With r²SCAN+rVV10, we obtain for a Si atom (bonded to 3 H and Si, and to O of the surface) of intact adsorbed Si2H6 on bare monoclinic ZrO2(-111) (coverage 0.75 per nm²) (remark: at best metastable, as a reacted form is lower) a smallest bonded Si–H distance of 1.49 Å, a max. Si-H bond distance of 1.64 Å, a Si-Si bond distance of 2.40 Å, an adsorbate–substrate bond distance d(Si–O) of 1.72 Å and a height along the surface normal, measured from the adsorbate-free slab's topmost heavy atom of 1.2 Å.

Calculations on a Si atom (in SiH3; bonded to 3 H, and to Ge of the surface) of reacted SiH3Cl (split into SiH3 (on Ge) and Cl (on Ge)) on clean Ge(100)-p(2×2) with buckled dimers (adsorbate coverage of 0.78 per nm²) with r²SCAN+rVV10 (remark: other products may be lower) yield a smallest bonded Si–H distance of 1.48 Å, a max. Si-H bond distance of 1.49 Å, an adsorbate–substrate bond distance d(Si–Ge) of 2.37 Å and a height along the surface normal, measured from the adsorbate-free slab's topmost heavy atom of 1.8 Å.